Relaxed structures from a DFT study of an O vacancy near the interface of nitrided SiO2 on 4H-SiC(11-20)

They can include metastable forms and reference structures, such as a clean host or a free molecule. Learned potentials proposed many of the starting structures, and made any amorphous part.

A periodic cell (C68H4N12O59Si107, charge +2), relaxed in r2SCAN:
250
Lattice="10.6618 0 0 0 10.0772 0 0.2082 1.0451 27.3764" pbc="T T T"
C 2.701 2.138 0.549
Si 2.614 0.175 0.571
Si 0.923 2.885 0.61
Si 9.913 5.404 0.637
Si 7.997 0.417 0.702
Si 6.179 7.828 0.688
C 6.282 9.703 0.694
Si 6.244 2.865 0.767
N 0.839 4.65 0.842
Si 4.561 5.3 0.753
Si 0.914 7.851 0.753
N 0.986 9.612 0.847
N 7.825 2.166 0.914
N 6.182 4.616 0.896
N 4.606 7.047 0.902
N 9.988 7.148 0.892
C 0.021 2.136 2.127
C 8.915 4.678 2.11
C 7.183 7.182 2.145
C 3.598 9.667 2.121
C 8.942 9.712 2.146
Si 0.058 0.246 2.156
Si 5.358 0.271 2.187
C 5.326 2.155 2.244
Si 3.556 2.751 2.179
Si 8.89 2.79 2.162
C 3.559 4.648 2.21
Si 1.792 5.285 2.177
Si 7.142 5.299 2.179
C 1.852 7.161 2.214
Si 3.627 7.762 2.192
Si 8.96 7.811 2.163
Si 2.709 0.222 3.7
Si 8.058 0.255 3.721
C 2.68 2.122 3.723
C 8.049 2.157 3.749
Si 0.899 2.756 3.705
C 0.917 4.647 3.742
Si 4.472 5.282 3.743
Si 9.8 5.293 3.702
C 9.814 7.19 3.741
Si 0.945 7.801 3.745
Si 6.285 7.806 3.721
C 0.923 9.691 3.737
C 6.271 9.697 3.724
Si 6.251 2.773 3.752
C 6.269 4.665 3.755
C 4.501 7.179 3.76
Si 0.057 0.241 5.28
Si 5.389 0.242 5.271
C 0.043 2.134 5.276
C 5.373 2.135 5.292
Si 3.585 2.752 5.265
Si 8.925 2.765 5.279
C 3.596 4.641 5.287
C 8.933 4.653 5.268
Si 1.812 5.276 5.271
Si 7.15 5.289 5.277
C 1.832 7.17 5.283
C 7.165 7.179 5.27
Si 3.615 7.8 5.287
Si 8.944 7.805 5.28
C 3.605 9.687 5.263
C 8.936 9.691 5.273
C 2.717 2.129 6.824
C 8.049 2.135 6.832
Si 0.933 2.756 6.813
Si 6.264 2.76 6.822
C 0.942 4.642 6.823
C 6.276 4.647 6.827
Si 4.489 5.275 6.819
Si 9.823 5.28 6.807
C 4.502 7.169 6.826
C 9.834 7.171 6.816
Si 0.952 7.796 6.824
Si 6.283 7.8 6.816
C 0.945 9.682 6.828
C 6.276 9.685 6.814
Si 2.726 10.314 6.821
Si 8.057 10.32 6.822
C 7.177 7.167 8.347
C 5.39 2.13 8.364
C 10.723 2.125 8.366
Si 3.606 2.753 8.368
Si 8.939 2.753 8.369
C 3.617 4.64 8.363
C 8.948 4.64 8.358
Si 1.833 5.271 8.358
Si 7.165 5.276 8.36
C 1.847 7.164 8.352
Si 3.626 7.793 8.374
Si 8.956 7.793 8.363
C 3.617 9.681 8.364
C 8.952 9.679 8.36
Si 0.07 10.311 8.384
Si 5.398 10.315 8.365
C 2.731 2.123 9.921
C 8.061 2.124 9.918
Si 0.946 2.743 9.911
Si 6.277 2.754 9.903
C 0.957 4.631 9.899
C 6.291 4.64 9.903
Si 4.508 5.27 9.902
Si 9.835 5.264 9.902
C 4.524 7.165 9.906
C 9.854 7.158 9.885
Si 0.973 7.786 9.905
Si 6.304 7.791 9.899
C 0.963 9.673 9.929
C 6.293 9.677 9.892
Si 2.744 10.306 9.93
Si 8.073 10.311 9.916
C 5.408 2.132 11.439
C 3.644 4.641 11.439
C 8.949 4.626 11.448
Si 1.852 5.252 11.437
C 1.872 7.158 11.415
C 7.199 7.165 11.419
Si 8.987 7.786 11.437
C 8.968 9.675 11.445
Si 5.424 10.312 11.447
C 10.732 2.114 11.451
Si 3.613 2.75 11.472
Si 8.943 2.733 11.474
Si 7.169 5.268 11.452
Si 3.657 7.783 11.468
C 3.635 9.678 11.47
Si 10.748 10.297 11.503
C 9.916 7.154 12.95
C 2.705 2.124 13.048
C 8.054 2.111 13.048
Si 0.925 2.705 13.027
Si 6.279 2.747 13.007
C 0.96 4.608 12.979
C 6.296 4.64 13.03
Si 4.509 5.266 13.011
Si 9.867 5.265 12.968
C 4.582 7.151 13.019
Si 1.022 7.775 12.989
Si 6.349 7.782 12.995
C 6.327 9.674 12.977
Si 2.747 10.318 13.043
Si 8.1 10.288 13.032
C 0.983 9.661 13.097
N 2.044 7.08 14.227
N 10.608 1.993 14.332
N 5.272 2.103 14.29
N 3.525 4.595 14.313
N 7.36 7.122 14.276
N 9.049 9.563 14.347
Si 1.92 5.345 14.421
Si 8.968 7.802 14.447
Si 5.413 10.415 14.448
Si 3.682 2.841 14.496
Si 7.261 5.365 14.495
Si 3.617 7.79 14.498
C 3.696 9.657 14.514
Si 9.025 2.756 14.556
C 9.025 4.657 14.554
Si 10.635 10.323 14.607
H 3.186 10.001 15.426
O 6.426 10.015 15.643
O 0.955 5.133 15.725
O 9.702 7.108 15.733
H 8.437 2.242 15.81
O 6.457 4.957 15.828
Si 10.021 5.495 15.921
O 4.177 7.212 15.897
O 3.15 2.469 15.994
O 0.443 9.908 16.12
O 4.14 4.614 17.13
Si 6.364 9.881 17.248
Si 5.715 5.007 17.257
Si 3.324 3.25 17.434
O 9.569 5.069 17.396
Si 4.555 7.536 17.44
O 4.99 9.088 17.544
O 6.447 1.298 17.805
O 5.757 6.518 17.832
Si 0.461 9.979 17.775
O 7.56 9.018 17.868
O 1.871 3.504 18.057
O 0.247 1.448 18.172
O 6.412 3.918 18.213
O 1.903 9.502 18.337
O 3.307 7.331 18.433
O 4.234 2.422 18.496
O 9.998 9.091 18.534
Si 5.848 2.482 18.706
Si 0.859 2.674 19.02
Si 9.87 5.108 18.986
Si 8.498 9.043 19.204
O 0.456 6.092 19.326
Si 2.724 8.533 19.353
O 10.277 3.613 19.454
O 8.586 5.704 19.782
O 3.989 9.276 20.037
O 8.239 10.409 20.069
O 6.338 2.272 20.21
O 1.73 2.174 20.276
O 1.803 7.95 20.545
Si 8.447 7.108 20.639
Si 0.678 6.825 20.764
Si 7.204 1.16 21.01
O 9.927 7.464 21.25
Si 4.524 9.792 21.471
O 6.109 10.147 21.527
Si 2.301 1.843 21.731
O 3.699 1.06 21.763
O 1.054 5.734 21.903
O 7.432 6.811 21.888
O 8.055 1.981 22.125
O 1.151 0.967 22.472
O 2.612 3.171 22.612
O 9.715 4.13 22.648
O 4.224 8.632 22.554
O 7.054 4.33 22.786
Si 8.323 3.332 22.995
Si 6.863 5.907 23.139
Si 0.2 5.182 23.165
O 5.314 6.358 23.46
Si 4.91 7.907 23.814
O 10.22 6.41 23.974
O 6.35 8.581 24.059
Si 0.985 10.86 24.065
Si 2.299 3.395 24.179
O 1.212 4.567 24.262
O 10.089 10.783 24.419
O 8.508 2.85 24.549
O 7.699 6.063 24.539
O 1.843 9.589 24.543
O 1.635 2.066 24.82
O 8.874 8.313 25.032
O 7.519 10.566 25.034
O 3.6 3.735 25.069
Si 9.089 6.711 25.058
O 3.977 8.209 25.127
Si 8.846 1.397 25.164
Si 7.41 8.971 25.179
Si 2.822 9.164 25.748
O 9.481 6.158 26.549
Si 4.026 3.998 26.59
O 6.902 8.41 26.614
O 3.373 10.481 26.609
O 9.147 1.374 26.76
O 5.575 3.479 26.828
H 0.373 3.617 26.765
O 4.085 5.626 26.835
O 1.88 8.358 26.801
H 5.953 11.091 27.176

A periodic cell (C68H4N12O59Si107, charge +2), relaxed in r2SCAN:
250
Lattice="10.6618 0 0 0 10.0772 0 0.2082 1.0451 27.3764" pbc="T T T"
Si 2.627 0.22 0.617
C 2.71 2.177 0.553
Si 0.938 2.922 0.645
Si 8.008 0.454 0.72
Si 9.958 5.428 0.722
Si 6.189 7.872 0.709
C 6.298 9.743 0.691
Si 6.246 2.899 0.759
Si 4.578 5.335 0.776
Si 0.934 7.88 0.801
N 1 9.644 0.847
N 7.841 2.202 0.884
N 0.876 4.684 0.855
N 6.204 4.653 0.874
N 4.617 7.089 0.893
N 10.007 7.178 0.9
C 0.031 2.165 2.127
C 8.927 4.705 2.128
C 7.199 7.211 2.135
C 3.616 9.7 2.127
C 8.956 9.742 2.14
Si 0.069 0.277 2.173
Si 5.372 0.307 2.199
C 5.341 2.188 2.225
Si 3.578 2.787 2.2
Si 8.901 2.816 2.171
C 3.581 4.682 2.214
Si 1.82 5.311 2.213
Si 7.156 5.323 2.189
C 1.874 7.191 2.233
Si 3.643 7.794 2.213
Si 8.973 7.84 2.182
Si 2.716 0.254 3.713
Si 8.065 0.283 3.73
C 2.69 2.153 3.719
C 8.059 2.184 3.739
Si 0.914 2.786 3.722
C 0.931 4.678 3.747
C 6.282 4.695 3.748
Si 9.818 5.317 3.733
C 9.826 7.219 3.745
Si 6.295 7.833 3.729
C 0.935 9.721 3.736
C 6.284 9.726 3.72
Si 6.268 2.802 3.753
Si 4.494 5.309 3.761
C 4.517 7.209 3.761
Si 0.954 7.828 3.763
Si 0.059 0.269 5.281
Si 5.394 0.268 5.268
C 0.048 2.162 5.271
C 5.381 2.163 5.278
Si 3.6 2.78 5.27
Si 8.937 2.79 5.284
C 3.603 4.669 5.285
C 8.937 4.679 5.272
Si 1.826 5.301 5.286
Si 7.163 5.312 5.284
C 1.841 7.198 5.289
C 7.174 7.206 5.268
Si 3.619 7.825 5.289
Si 8.947 7.83 5.284
C 3.614 9.714 5.26
C 8.944 9.718 5.269
Si 2.724 0.263 6.809
Si 8.056 0.266 6.812
C 2.718 2.156 6.814
C 8.05 2.16 6.822
Si 0.942 2.78 6.812
Si 6.272 2.784 6.815
C 0.942 4.668 6.822
C 6.275 4.673 6.82
Si 4.498 5.3 6.821
Si 9.831 5.303 6.814
C 4.506 7.196 6.824
C 9.837 7.197 6.817
Si 0.951 7.82 6.821
Si 6.281 7.822 6.808
C 0.949 9.708 6.821
C 6.28 9.71 6.806
C 5.386 2.154 8.349
C 7.175 7.192 8.343
Si 5.393 10.337 8.342
C 10.718 2.15 8.354
Si 3.61 2.776 8.355
Si 8.942 2.775 8.36
C 3.61 4.665 8.359
C 8.942 4.663 8.355
Si 1.834 5.295 8.355
Si 7.167 5.299 8.353
C 1.844 7.189 8.353
Si 3.619 7.816 8.359
Si 8.95 7.815 8.35
C 3.616 9.705 8.352
C 8.949 9.704 8.353
Si 0.063 10.334 8.362
C 2.72 2.146 9.904
C 8.051 2.146 9.906
Si 0.941 2.766 9.893
Si 6.274 2.774 9.881
C 0.943 4.654 9.896
C 6.278 4.662 9.894
Si 4.504 5.293 9.89
Si 9.829 5.286 9.891
C 4.517 7.188 9.9
C 9.846 7.181 9.886
Si 0.962 7.805 9.886
Si 6.294 7.811 9.878
C 0.957 9.694 9.913
C 6.287 9.699 9.875
Si 2.733 10.327 9.896
Si 8.063 10.33 9.89
C 10.716 2.136 11.437
C 5.392 2.152 11.418
Si 3.604 2.772 11.437
Si 8.931 2.752 11.449
C 8.93 4.645 11.442
C 3.623 4.662 11.434
Si 1.839 5.274 11.422
Si 7.157 5.291 11.428
C 1.859 7.179 11.417
C 7.188 7.187 11.415
Si 3.64 7.803 11.438
Si 8.974 7.804 11.416
C 3.625 9.7 11.446
C 8.953 9.696 11.438
Si 5.411 10.328 11.402
Si 10.729 10.315 11.452
Si 9.842 5.284 12.947
C 2.68 2.145 13.023
C 8.033 2.124 13.037
Si 0.907 2.729 12.995
Si 6.265 2.768 12.966
C 0.934 4.63 12.983
C 6.269 4.658 13.011
Si 4.485 5.285 12.99
C 4.564 7.169 13.013
C 9.899 7.17 12.959
Si 1.012 7.782 12.969
Si 6.331 7.793 12.968
C 6.311 9.689 12.95
Si 2.727 10.34 12.982
Si 8.084 10.298 12.997
C 0.973 9.674 13.057
N 10.591 2.005 14.326
N 5.255 2.129 14.26
N 3.502 4.611 14.328
N 2.03 7.106 14.262
N 7.326 7.133 14.29
Si 3.667 2.852 14.438
Si 1.892 5.364 14.413
Si 8.945 7.807 14.425
N 9.033 9.578 14.359
Si 5.37 10.445 14.361
Si 8.997 2.76 14.522
C 8.982 4.663 14.547
Si 7.212 5.371 14.469
Si 3.612 7.829 14.464
C 3.667 9.69 14.468
Si 10.619 10.333 14.49
H 3.154 10.054 15.367
O 6.361 10.052 15.591
O 0.919 5.146 15.746
H 8.434 2.265 15.805
O 6.362 4.913 15.793
O 9.651 7.11 15.758
Si 9.975 5.493 15.881
O 4.259 7.392 15.909
O 3.179 2.415 15.961
O 0.554 9.91 16.038
O 3.997 4.593 17.172
Si 5.599 4.981 17.195
Si 6.503 10.062 17.156
Si 3.238 3.173 17.387
O 9.498 5.022 17.38
Si 4.715 7.603 17.429
Si 0.638 9.77 17.613
O 8.055 9.785 17.581
O 6.275 1.445 17.729
O 5.763 6.453 17.821
O 5.459 9.002 17.77
O 1.69 3.127 17.915
O 6.286 3.968 18.247
O 10.542 1.121 18.329
O 2.064 9.619 18.308
O 3.407 7.425 18.385
O 10.198 8.896 18.482
O 4.095 2.462 18.591
Si 5.713 2.55 18.717
Si 9.109 10.091 18.723
Si 9.804 4.908 18.931
Si 0.756 2.454 19.022
Si 2.772 8.537 19.339
O 10.178 3.393 19.396
O 0.401 5.853 19.353
O 8.526 5.275 19.897
O 3.972 9.245 20.12
O 8.446 10.603 20.076
O 6.322 2.287 20.181
O 1.65 2.007 20.269
O 1.662 7.923 20.368
Si 0.632 6.736 20.686
Si 7.231 1.225 20.967
O 9.776 7.132 21.222
Si 8.66 5.963 21.337
O 6.205 10.139 21.441
Si 4.599 9.8 21.499
O 3.793 1.099 21.734
Si 2.334 1.782 21.73
O 1.095 5.784 21.938
O 8.046 2.098 22.076
O 7.343 6.421 22.088
O 9.336 4.639 22.426
O 1.24 10.931 22.476
O 2.582 3.145 22.576
O 4.309 8.668 22.607
Si 8.194 3.357 23.065
O 6.809 4.168 23.17
Si 0.183 5.312 23.187
Si 6.711 5.777 23.48
O 5.226 6.365 23.692
Si 4.952 7.974 23.92
O 6.441 8.571 24.02
O 0.946 4.317 24.137
O 10.234 6.483 24.05
Si 1.079 10.764 24.084
Si 2.26 3.354 24.165
O 8.828 2.876 24.449
O 10.183 10.713 24.425
O 1.941 9.508 24.544
O 7.727 6.007 24.709
O 1.734 1.981 24.802
O 7.608 10.635 24.896
O 3.472 3.887 25.062
O 8.887 8.337 25.051
Si 8.973 1.39 25.162
Si 9.102 6.75 25.19
O 4.079 8.305 25.224
Si 7.444 9.049 25.179
Si 2.872 9.201 25.842
Si 3.998 4.061 26.61
O 9.54 6.169 26.608
O 6.891 8.518 26.584
O 3.389 10.55 26.62
O 9.161 1.393 26.744
O 5.562 3.543 26.785
H 0.414 3.666 26.772
O 4.089 5.686 26.832
O 1.901 8.387 26.832
H 5.953 1.059 27.185

A periodic cell (C68H4N12O59Si107, charge +1, net moment 1 μB), relaxed in r2SCAN:
250
Lattice="10.6618 0 0 0 10.0772 0 0.2082 1.0451 27.3764" pbc="T T T"
Si 2.621 0.191 0.614
C 2.708 2.147 0.577
Si 0.935 2.901 0.643
Si 8.004 0.415 0.738
Si 9.932 5.404 0.721
Si 6.156 7.823 0.707
C 6.293 9.697 0.7
Si 6.253 2.868 0.783
Si 4.568 5.298 0.783
Si 0.917 7.863 0.782
N 7.84 2.166 0.913
N 6.196 4.62 0.9
N 0.861 4.664 0.859
N 4.588 7.048 0.925
N 9.994 7.157 0.908
N 0.992 9.625 0.858
C 0.03 2.146 2.137
C 8.922 4.683 2.149
C 7.189 7.186 2.141
C 3.609 9.674 2.135
Si 0.064 0.258 2.177
Si 5.368 0.275 2.204
C 5.338 2.159 2.248
Si 3.573 2.759 2.211
Si 8.9 2.793 2.182
C 3.571 4.654 2.226
Si 1.809 5.29 2.208
Si 7.152 5.299 2.2
C 1.859 7.171 2.225
Si 3.626 7.768 2.222
Si 8.963 7.819 2.185
C 8.952 9.718 2.165
Si 2.714 0.236 3.716
Si 8.063 0.265 3.74
C 2.688 2.134 3.735
Si 0.913 2.77 3.724
Si 9.815 5.3 3.738
Si 6.29 7.814 3.731
C 0.933 9.704 3.743
C 6.281 9.706 3.732
C 8.057 2.166 3.756
Si 6.266 2.783 3.765
C 0.928 4.662 3.753
C 6.278 4.677 3.763
Si 4.489 5.291 3.764
C 4.51 7.191 3.772
C 9.82 7.201 3.753
Si 0.947 7.811 3.757
Si 0.059 0.258 5.281
Si 5.393 0.256 5.276
C 0.048 2.151 5.277
C 5.381 2.151 5.294
Si 3.6 2.768 5.276
Si 8.938 2.779 5.29
C 3.604 4.658 5.294
C 8.937 4.668 5.282
Si 1.827 5.291 5.284
Si 7.163 5.3 5.291
C 1.841 7.188 5.287
C 7.173 7.194 5.275
Si 3.619 7.814 5.294
Si 8.947 7.819 5.286
C 3.614 9.702 5.268
C 8.944 9.707 5.28
Si 8.058 0.261 6.817
C 2.721 2.151 6.823
C 8.052 2.155 6.831
Si 0.945 2.776 6.81
Si 6.275 2.779 6.824
C 0.947 4.663 6.824
C 6.279 4.668 6.832
Si 4.502 5.295 6.824
Si 9.835 5.299 6.815
C 4.509 7.191 6.831
C 9.841 7.192 6.821
Si 0.955 7.815 6.817
Si 6.284 7.817 6.812
C 0.953 9.703 6.821
C 6.282 9.705 6.818
Si 2.727 10.335 6.813
C 1.852 7.19 8.349
C 7.181 7.194 8.349
Si 8.957 7.817 8.35
C 5.391 2.155 8.363
C 10.723 2.151 8.352
Si 3.616 2.778 8.358
Si 8.947 2.777 8.361
C 3.619 4.666 8.364
C 8.95 4.665 8.359
Si 1.843 5.297 8.351
Si 7.176 5.301 8.359
Si 3.626 7.817 8.363
C 3.622 9.706 8.36
C 8.954 9.706 8.356
Si 0.068 10.336 8.355
Si 5.397 10.339 8.353
C 2.728 2.153 9.908
C 8.057 2.155 9.907
Si 0.949 2.775 9.883
Si 6.282 2.782 9.891
C 0.957 4.663 9.891
C 6.291 4.67 9.906
Si 4.518 5.3 9.891
Si 9.842 5.295 9.889
C 4.528 7.196 9.906
C 9.856 7.19 9.884
Si 0.974 7.812 9.879
Si 6.302 7.82 9.883
C 0.965 9.701 9.9
C 6.293 9.708 9.893
Si 2.741 10.334 9.9
Si 8.069 10.339 9.889
C 10.724 2.15 11.417
C 5.403 2.168 11.434
Si 3.616 2.783 11.438
Si 8.94 2.768 11.445
C 3.649 4.675 11.434
C 8.946 4.662 11.441
Si 1.865 5.288 11.411
Si 7.173 5.305 11.439
C 1.877 7.191 11.404
C 7.196 7.204 11.42
Si 3.655 7.816 11.447
Si 8.985 7.82 11.413
C 8.957 9.713 11.431
Si 5.417 10.344 11.424
Si 10.739 10.329 11.429
C 3.637 9.711 11.455
Si 9.887 5.305 12.933
C 9.921 7.192 12.943
C 8.037 2.147 13.033
C 2.693 2.154 13.015
Si 0.922 2.752 12.967
Si 6.273 2.787 12.986
C 0.968 4.648 12.958
C 6.295 4.68 13.046
Si 4.509 5.308 12.995
C 4.579 7.189 13.032
Si 1.026 7.803 12.951
Si 6.345 7.816 12.977
C 0.979 9.693 13.012
C 6.312 9.714 12.992
Si 2.735 10.346 12.992
Si 8.084 10.321 12.989
N 2.032 7.12 14.238
N 10.595 2.042 14.266
N 5.256 2.15 14.289
N 3.518 4.637 14.307
N 7.363 7.173 14.277
N 9.025 9.606 14.329
Si 3.655 2.884 14.429
Si 1.909 5.38 14.4
Si 8.983 7.837 14.417
Si 10.613 10.373 14.417
Si 5.363 10.465 14.41
Si 9.026 2.8 14.499
C 9.06 4.693 14.521
Si 7.319 5.415 14.453
Si 3.608 7.815 14.502
C 3.669 9.687 14.504
H 3.139 10.054 15.392
O 0.964 5.156 15.738
O 9.68 7.128 15.743
O 6.308 10.129 15.725
H 8.47 2.31 15.788
O 3.097 2.512 15.934
O 6.726 5.022 15.904
Si 10.024 5.515 15.907
O 4.182 7.268 15.949
O 0.525 9.958 15.882
O 4.44 4.487 17.015
Si 6.403 9.682 17.223
Si 3.594 3.169 17.325
Si 5.947 4.964 17.276
O 9.6 5.064 17.416
Si 0.653 10.237 17.443
Si 4.546 7.429 17.51
O 5.075 8.976 17.732
O 1.215 1.613 17.761
O 7.691 8.898 17.85
O 5.776 6.441 17.921
O 7.022 1.052 18.028
O 1.72 9.192 18.007
O 4.628 2.106 18.07
O 6.647 3.811 18.215
O 9.875 10.228 18.224
O 2.46 3.666 18.353
O 3.285 7.227 18.5
Si 6.101 2.371 18.664
Si 8.383 10.103 18.694
Si 1.35 2.666 18.965
Si 9.974 4.824 18.966
O 10.567 3.332 19.201
Si 2.477 8.446 19.21
O 0.475 5.841 19.468
O 8.677 5.011 19.937
O 3.567 9.295 20.019
O 6.277 2.123 20.228
O 8.195 10.382 20.249
O 1.957 1.998 20.29
O 1.334 8.125 20.29
Si 0.514 6.844 20.747
Si 6.898 0.879 21.096
O 9.61 7.133 21.132
O 5.871 9.733 21.134
Si 8.763 5.745 21.392
Si 4.292 9.525 21.435
Si 2.359 1.725 21.82
O 3.697 10.913 21.989
O 7.33 6.02 22.062
O 1.243 6.228 22.058
O 9.746 4.858 22.381
O 1.091 0.969 22.487
O 7.272 1.446 22.536
O 4.135 8.309 22.482
O 2.694 3.078 22.64
Si 7.765 2.918 23.095
Si 0.338 5.532 23.215
O 6.5 3.916 23.405
Si 6.684 5.529 23.499
O 5.25 6.246 23.752
Si 4.857 7.827 23.86
O 6.283 8.578 23.974
O 1.222 4.577 24.128
Si 0.956 10.839 24.093
Si 2.284 3.381 24.184
O 10.354 6.577 24.228
O 8.587 2.679 24.484
O 1.924 9.637 24.516
O 10.088 10.598 24.477
O 7.773 5.841 24.658
O 1.514 2.105 24.812
O 3.546 3.729 25.109
O 3.966 8.242 25.147
O 8.726 8.233 25.051
O 7.489 10.511 25.109
Si 8.869 1.263 25.223
Si 9.07 6.669 25.189
Si 7.287 8.926 25.184
Si 2.827 9.207 25.785
Si 4.021 4 26.631
O 6.736 8.368 26.585
O 3.378 10.523 26.619
O 9.441 6.132 26.662
O 9.173 1.334 26.795
O 5.579 3.489 26.828
H 0.407 3.644 26.777
O 4.094 5.63 26.846
O 1.854 8.4 26.791
H 5.961 11.103 27.192

A periodic cell (C68H4N12O59Si107, charge +1, net moment 1 μB), relaxed in r2SCAN:
250
Lattice="10.6618 0 0 0 10.0772 0 0.2082 1.0451 27.3764" pbc="T T T"
Si 2.63 0.202 0.614
C 2.712 2.163 0.568
Si 0.94 2.908 0.649
Si 8.007 0.44 0.718
Si 9.955 5.412 0.718
Si 6.194 7.857 0.71
C 6.297 9.728 0.694
Si 6.247 2.887 0.767
Si 4.582 5.326 0.79
Si 0.932 7.869 0.787
N 1 9.633 0.848
N 7.84 2.189 0.891
N 6.206 4.641 0.886
N 0.877 4.67 0.859
N 4.622 7.077 0.903
N 10.006 7.163 0.899
C 0.031 2.153 2.131
C 8.928 4.693 2.132
C 7.201 7.2 2.142
C 3.616 9.688 2.131
C 8.956 9.73 2.141
Si 0.07 0.265 2.174
Si 5.372 0.294 2.202
C 5.341 2.176 2.234
Si 3.578 2.774 2.21
Si 8.901 2.804 2.175
C 3.582 4.671 2.225
Si 1.821 5.3 2.214
Si 7.159 5.312 2.197
C 1.874 7.18 2.225
Si 3.644 7.783 2.215
Si 8.974 7.828 2.182
Si 2.716 0.243 3.717
Si 8.066 0.272 3.732
C 2.69 2.142 3.727
C 8.059 2.173 3.744
Si 0.914 2.776 3.726
C 0.932 4.668 3.75
Si 9.819 5.307 3.735
C 9.827 7.208 3.747
Si 6.296 7.823 3.733
C 0.935 9.71 3.738
C 6.284 9.715 3.724
Si 6.268 2.791 3.76
C 6.283 4.685 3.755
Si 4.494 5.298 3.769
C 4.516 7.199 3.766
Si 0.955 7.817 3.761
Si 0.059 0.259 5.284
Si 5.393 0.258 5.274
C 0.048 2.152 5.274
C 5.38 2.154 5.284
Si 3.599 2.77 5.278
Si 8.937 2.78 5.288
C 3.604 4.66 5.291
C 8.937 4.669 5.274
Si 1.826 5.292 5.289
Si 7.163 5.302 5.291
C 1.841 7.189 5.288
C 7.174 7.197 5.272
Si 3.62 7.816 5.294
Si 8.948 7.82 5.287
C 3.613 9.705 5.264
C 8.944 9.708 5.272
C 2.717 2.147 6.82
C 8.049 2.151 6.825
Si 0.941 2.771 6.818
Si 6.271 2.775 6.824
C 0.942 4.66 6.823
C 6.275 4.664 6.825
Si 4.498 5.291 6.828
Si 9.831 5.295 6.818
C 4.505 7.187 6.828
C 9.837 7.189 6.819
Si 0.952 7.811 6.823
Si 6.281 7.814 6.814
C 0.948 9.7 6.823
C 6.278 9.702 6.811
Si 2.724 10.331 6.817
Si 8.055 10.334 6.818
C 7.174 7.185 8.346
C 5.384 2.147 8.356
C 10.717 2.142 8.356
Si 3.608 2.769 8.365
Si 8.94 2.768 8.366
C 3.61 4.657 8.362
C 8.942 4.656 8.355
Si 1.834 5.287 8.359
Si 7.168 5.291 8.359
C 1.843 7.182 8.352
Si 3.618 7.808 8.367
Si 8.95 7.808 8.355
C 3.614 9.698 8.358
C 8.948 9.697 8.355
Si 5.391 10.33 8.352
Si 10.724 10.326 8.368
C 2.718 2.139 9.91
C 8.048 2.14 9.907
Si 0.939 2.759 9.899
Si 6.272 2.767 9.893
C 0.944 4.648 9.894
C 6.278 4.656 9.896
Si 4.505 5.286 9.896
Si 9.829 5.28 9.894
C 4.516 7.183 9.905
C 9.845 7.175 9.887
Si 0.962 7.799 9.889
Si 6.292 7.806 9.885
C 0.955 9.688 9.915
C 6.285 9.694 9.883
Si 2.731 10.32 9.908
Si 8.061 10.323 9.898
C 5.39 2.147 11.429
C 10.712 2.129 11.435
C 8.931 4.641 11.439
C 3.628 4.657 11.434
Si 1.843 5.268 11.423
Si 7.157 5.285 11.434
C 1.859 7.174 11.412
C 7.184 7.183 11.416
Si 8.972 7.8 11.423
C 8.949 9.691 11.439
Si 5.408 10.324 11.419
Si 8.928 2.746 11.456
Si 3.602 2.765 11.451
Si 3.639 7.799 11.451
C 3.623 9.694 11.455
Si 10.727 10.309 11.462
Si 9.856 5.28 12.942
C 2.679 2.137 13.031
C 8.028 2.12 13.037
Si 0.903 2.719 13
Si 6.259 2.761 12.987
C 0.942 4.622 12.97
C 6.273 4.653 13.017
Si 4.489 5.286 12.996
C 4.561 7.168 13.026
C 9.899 7.167 12.955
Si 1.006 7.783 12.966
Si 6.328 7.795 12.976
C 6.305 9.69 12.965
Si 2.721 10.329 13.001
Si 8.081 10.293 13.008
C 0.965 9.672 13.055
N 2.017 7.096 14.241
N 10.587 1.999 14.313
N 5.242 2.124 14.282
N 3.502 4.615 14.313
N 7.337 7.134 14.274
Si 1.89 5.36 14.406
Si 7.257 5.376 14.449
Si 8.95 7.809 14.435
N 9.026 9.575 14.352
Si 5.363 10.432 14.397
Si 9.003 2.756 14.523
Si 3.65 2.86 14.456
C 9.008 4.657 14.522
Si 3.591 7.809 14.491
C 3.658 9.675 14.489
Si 10.62 10.324 14.522
H 3.142 10.037 15.389
O 6.333 10.022 15.629
O 0.924 5.136 15.732
H 8.428 2.271 15.799
O 6.505 4.934 15.812
O 9.645 7.088 15.755
Si 9.982 5.476 15.883
O 4.155 7.293 15.938
O 3.11 2.509 15.976
O 0.522 9.874 16.014
O 4.195 4.641 17.111
Si 5.773 5.009 17.223
Si 6.394 9.888 17.208
Si 3.367 3.29 17.38
O 9.508 4.977 17.369
Si 4.607 7.527 17.464
Si 0.622 9.969 17.628
O 5.096 9.056 17.692
O 7.712 9.105 17.695
O 6.507 1.29 17.813
O 5.829 6.513 17.808
O 0.548 1.443 18.037
O 1.981 3.607 18.131
O 6.441 3.917 18.211
O 2.014 9.386 18.216
O 4.261 2.407 18.422
O 3.405 7.248 18.523
O 10.139 9.197 18.474
Si 5.861 2.479 18.659
Si 9.851 4.873 18.922
Si 1.043 2.62 18.994
Si 8.622 9.158 19.034
O 0.346 5.953 19.306
Si 2.705 8.453 19.338
O 10.371 3.432 19.425
O 8.545 5.19 19.887
O 8.277 10.466 19.983
O 3.865 9.235 20.138
O 6.29 2.257 20.194
O 1.873 2.109 20.281
O 1.627 7.9 20.449
Si 0.602 6.705 20.704
Si 7.181 1.125 20.924
Si 8.634 5.882 21.322
O 9.751 7.051 21.3
Si 4.544 9.715 21.513
O 6.136 10.07 21.451
Si 2.396 1.805 21.762
O 3.783 1.004 21.888
O 1.065 5.677 21.904
O 8.02 1.988 22.054
O 7.306 6.31 22.079
O 9.307 4.549 22.42
O 1.206 0.956 22.482
O 2.688 3.147 22.635
O 4.297 8.531 22.59
Si 8.176 3.25 23.027
O 6.794 4.065 23.187
Si 10.813 5.219 23.154
Si 6.701 5.675 23.483
O 5.226 6.277 23.735
Si 4.943 7.891 23.919
O 10.234 6.39 24.049
O 6.428 8.502 24.03
O 0.919 4.237 24.118
Si 1.098 10.772 24.076
Si 2.272 3.334 24.188
O 8.829 2.795 24.418
O 1.988 9.513 24.498
O 10.219 10.649 24.475
O 7.725 5.924 24.709
O 1.759 1.96 24.844
O 7.625 10.563 24.896
O 8.88 8.258 25.035
O 3.454 3.904 25.101
Si 8.981 1.33 25.155
Si 9.099 6.671 25.172
O 4.077 8.259 25.228
Si 7.445 8.981 25.17
Si 2.879 9.185 25.817
Si 3.995 4.058 26.63
O 9.535 6.132 26.614
O 6.906 8.486 26.597
O 3.397 10.52 26.628
O 9.148 1.375 26.743
O 5.559 3.535 26.799
H 0.42 3.65 26.775
O 1.882 8.39 26.805
O 4.089 5.681 26.854
H 5.953 1.041 27.186
